Simulation summary

GaInHf4C2 (P-6m2) by DFT-r2SCAN => interband ε2 at 0.5 eV 22, interband ε2 at 0.75 eV 22, interband ε2 at 1 eV 21, interband ε2 at 1.25 eV 17, interband ε2 at 1.5 eV 17, interband ε2 at 2 eV 19
AuPd5Ca6 (Immm) by DFT-r2SCAN => interband ε2 at 3 eV 4.9, interband ε2 at 5 eV 3.5
CuRuLa (Imma) by DFT-r2SCAN => interband ε2 at 0.5 eV 68, interband ε2 at 0.75 eV 40, interband ε2 at 1 eV 30, interband ε2 at 1.25 eV 36, interband ε2 at 1.5 eV 40, interband ε2 at 2 eV 24
ordered Sn0.5Ge0.5P (Ima2) by DFT-r2SCAN => interband ε2 at 0.5 eV 33, interband ε2 at 0.75 eV 10, interband ε2 at 1 eV 6.4, interband ε2 at 1.25 eV 5.1, interband ε2 at 1.5 eV 6.7, interband ε2 at 2 eV 16